InScY$_{2}$N$_{4}$ (space group Cmmm, no. 65), uniaxial [010] strain of -2% by r²SCAN → lowest optical phonon frequency at Γ (imaginary shown as negative) 92.18 cm-1
BaTiO3 (space group Amm2), +1.5% shear strain between [010] and [001] by HSE06 → calculated lowest direct band-gap energy E$_{dir}$ 4.132 eV [experiment: unstrained BaTiO3 (tetragonal, P4mm): smallest direct gap 3.05 eV (single crystal, 298 K, from k^2 extrapolation, optical absorption edge)]
GaZn$_{2}$SrSi (space group I4mm, no. 107), uniaxial [100] strain of +2.4% by HSE06 → lowest optical phonon frequency at Γ (imaginary shown as negative) 80.19 cm-1
Ag2HgSiO4 (space group Pmn21) by GGA-PBEsol (remark: without LO-TO splitting) → highest-frequency Γ mode without LO–TO splitting 851 cm-1
Nb2TiSnS8 (space group P-1) by rev-vdW-DF2 → V/N 20.8 Å3/atom
NiTiZr (space group P4/nmm, no. 129) by GGA-PBEsol (remark: without LO-TO splitting) → highest-frequency Γ mode without LO–TO splitting 297 cm-1
BiCsFr$_{2}$H$_{2}$F$_{4}$ (space group I4/mmm, no. 139) by HSE06 → heat of formation -1.70 eV/atom
Ge4Sn2S4TeSe (space group Cm) by SOGGA → heat of formation -0.28 eV/atom
Al$_{3}$Rh$_{2}$Ti (space group P4/mmm, no. 123), biaxially strained by -0.75% in the (001) plane by GGA-PBEsol → density of electronic states g(E) within roughly 0.2 eV on either side of the Fermi level 0.415 states/eV per atom, total energy per atom referenced to zero strain 0.943 meV per atom, average in-plane stress (tensile positive) -1.429 GPa
GaPd$_{8}$ (space group I4/mmm, no. 139) by HSE12 → density of electronic states g(E) within roughly 0.2 eV on either side of the Fermi level 0.600 states/eV per atom
CdAgCuSiS$_{2}$Te$_{2}$ (space group C2, no. 5) by LDA → highest Γ-point phonon frequency of the simulation cell 444.8 cm-1
PbAuPr (space group P6$_{3}$mc, no. 186) by optPBE-vdW → heat of formation -0.70 eV/atom
W$_{2}$InScN$_{6}$ (space group Pm, no. 6) by HSEsol → calculated lowest direct band-gap energy E$_{dir}$ 2.557 eV
Cd$_{2}$OTe (space group I$\bar{4}$2d, no. 122) by LDA → V/N 22.7 Å3/atom
Co4Al4SiGe (space group C2/m) by GGA-PBEsol → density of electronic states g(E) within roughly 0.4 eV on either side of the Fermi level 0.594 states/eV per atom, shear modulus (VRH average) 97.32 GPa, Hill Young's modulus E$_{H}$ 244.7 GPa, highest Γ-point phonon frequency of the simulation cell 395.4 cm-1, mixing energy relative to Co$_{2}$Al$_{2}$Si and Co$_{2}$Al$_{2}$Ge in the P$\bar{3}$m1 structure 1.306 meV per atom, ν$_{VRH}$ 0.257
ZrGe2O6 (space group P-31m), +2.25% shear strain between [11-20] and [0001] by LDA → calculated lowest direct band-gap energy E$_{dir}$ 3.616 eV